Computed values

## Li4NH (space group I4_1/a)
PBE0@PBE results
calculated direct gap Eg,dir: 4.135 eV

## Mn2PtNi5 (space group Cmmm)
DFT (PBE) results
total magnetic moment per atom: 1.15 μB per atom